compound  symmetry  theory  computed lowest direct G₀W₀ quasiparticle gap including SOC [eV]  computed minimum direct gap minus fundamental gap from G0W0 with spin-orbit coupling [eV]
GaN  #160  G0W0@r²SCAN (with r²SCAN's spin-orbit coupling added)  3.41  0.00
PbNb2O6  #163  G0W0@r²SCAN (with r²SCAN's spin-orbit coupling added)  4.29  0.21
chalcopyrite CdGeAs2  -  G0W0@r²SCAN (with r²SCAN's spin-orbit coupling added)  0.36  0.00
ordered Hf0.5Ti0.5O2  #15  G0W0@r²SCAN (with r²SCAN's spin-orbit coupling added)  5.24  0.10
kyanite (Al2SiO5)  P-1  G0W0@r²SCAN  9.46  0.13
Mg3Al2N4  #164  G0W0@r²SCAN  3.61  0.00
NbSI2  #5  G0W0@r²SCAN (with r²SCAN's spin-orbit coupling added)  1.40  0.01
K4AuI3  #65  G0W0@r²SCAN (with r²SCAN's spin-orbit coupling added)  5.41  0.00
BaV2O6  #68  G0W0@r²SCAN (with r²SCAN's spin-orbit coupling added)  4.17  0.00
ZnTeO4  #65  G0W0@r²SCAN (with r²SCAN's spin-orbit coupling added)  2.64  0.03
AlSiTe3  #148  G0W0@r²SCAN (with r²SCAN's spin-orbit coupling added)  1.84  0.00
Ca2MgTe3  #166  G0W0@r²SCAN (with r²SCAN's spin-orbit coupling added)  3.56  0.93
ZnBeSe2  #122  G0W0@r²SCAN (with r²SCAN's spin-orbit coupling added)  4.02  0.00
MgZn2BeTe4  #82  G0W0@r²SCAN (with r²SCAN's spin-orbit coupling added)  2.97  0.00
MoTeSe  #6  G0W0@r²SCAN (with r²SCAN's spin-orbit coupling added)  1.39  0.18
KBa2SiO4F  #140  G0W0@r²SCAN (with r²SCAN's spin-orbit coupling added)  7.41  0.32
tetragonal MgH2  -  G0W0@r²SCAN  7.26  0.90
Li7I8  #12  G0W0@r²SCAN (with r²SCAN's spin-orbit coupling added)  3.81  0.40
Na2Ga2SiP4  #113  G0W0@r²SCAN (with r²SCAN's spin-orbit coupling added)  1.29  0.06
LiI  #225  G0W0@r²SCAN (with r²SCAN's spin-orbit coupling added)  6.16  0.00
Mg2InSbTe2  #156  G0W0@r²SCAN (with r²SCAN's spin-orbit coupling added)  1.38  0.00
NH4AlGeO4  #33  G0W0@r²SCAN (with r²SCAN's spin-orbit coupling added)  7.41  0.00
MgIn2SnP4  #121  G0W0@r²SCAN (with r²SCAN's spin-orbit coupling added)  1.87  0.00
Tl2CaTe2  #166  G0W0@r²SCAN (with r²SCAN's spin-orbit coupling added)  1.63  0.39